* Na2GaBO4 (I-4): HSE06 theoretical direct gap E<sub>g</sub>^dir 5.88 eV
* MgHgSn2As4 (I-4): r2SCAN+rVV10 theoretical direct gap E<sub>g</sub>^dir 0.17 eV, bandgap calculated with spin–orbit coupling (SOC) 0.08 eV